Computed values

| formula | space group | system | functional | remark | result |
|---|---|---|---|---|---|
| LuYO3 | P3m1 | (11-20) surface, 7.2 Å film | PBEsol | - | average nearest-neighbor distance 2.122 Å; z_max − z_min of the slab's atomic positions 5.689 Å; smallest interatomic separation 2.046 Å |
| BiSbTe3 | P21/m | sheet, 2 layers | PBE+D3(BJ) | - | average nearest-neighbor distance 3.030 Å; height difference Δz between the highest and lowest atoms 17.59 Å; average interlayer distance d 10.12 Å |
| LiBiCl2Br2 | Cmmm | isolated sheet, 5 layers | PBE+D3(BJ) | - | average nearest-neighbor distance 2.676 Å; height difference Δz between the highest and lowest atoms 23.97 Å; average interlayer distance d 4.959 Å |
| Cd2SSe | P4/mmm | (110) surface, 8.2 Å film | LDA | - | average nearest-neighbor distance 2.675 Å; z_max − z_min of the slab's atomic positions 5.744 Å; smallest interatomic separation 2.576 Å |
| FeNiB2 (010) | P2_1/m | 9.0 Å film | PBEsol | doubtful | average nearest-neighbor distance 1.924 Å; z_max − z_min of the slab's atomic positions 7.451 Å; smallest interatomic separation 1.759 Å |
| AgCuSn (001) | I4/mmm | 12.6 Å film | r²SCAN | - | average nearest-neighbor distance 2.703 Å; z_max − z_min of the slab's atomic positions 9.980 Å; smallest interatomic separation 2.672 Å |
| Li2Ga | - | (010)-oriented film, about 9 Å thick, with Zn for the outermost Li | PBEsol | - | average nearest-neighbor distance 2.624 Å; height difference Δz between the highest and lowest atoms 7.776 Å; nearest-neighbour distance from a substitution site to the rest of the slab 2.621 Å |
| Sn2Se3S | - | isolated sheet | LDA | - | average nearest-neighbor distance 2.635 Å; height difference Δz between the highest and lowest atoms 3.187 Å; a-axis lattice constant 7.462 Å; average bond length from S to its 3 closest atoms 2.581 Å; average bond length from Se to its 3 closest atoms 2.679 Å |